a free-standing (10-10) film of 4 cation layers cut from hexagonal (P-3m1) La2O3, indexed on a 3.9 × 3.9 × 6.1 Å cell, 2×1 cell, with 2 HF taken up on each face per 48 Å² cell; one-shot HSE06 on r2SCAN+rVV10 orbitals and geometries (remark: not checked against measurements; the bare film is only metastable; sensitive to the arrangement of H); Δ(E_vac − E_VBM) relative to the bare film (bulk VBM, mean of the two faces): 0.44 eV
substrate-free Hf0.5Zr0.5O2 film 8 cation layers thick, cut parallel to the (110) plane of the monoclinic P21/c crystal, interleaved Hf and Zr planes, top and bottom surfaces each with 3 HF adsorbed per 38 Å² cell; one-shot HSE06 on r2SCAN+rVV10 orbitals and geometries (remark: not checked against measurements; sensitive to the arrangement of H); Δ(E_vac − E_VBM) relative to the bare film (bulk VBM, mean of the two faces): 1.89 eV